First-principles data

* monoclinic Rb3FeO3 in C2/m, #12, Sn_Fe, substitution level 1/6: mBEEF net magnetic moment of the simulation cell (spin only) 4.001 μ_B, maximum spin magnetic moment on a single atom 3.885 μ_B